DFT results

[r2SCAN + T-matrix] 4H-SiC, substitutional Co on the C site, 4H, Co_C(k), q = -1, Co atom relaxed off-site, akin to an Co_i–vacancy complex (remark: not checked against measurements; the defect's scattering is probably a little low; a weak resonance can come from the cell's size): resonant phonon-scattering frequency = 5.2 THz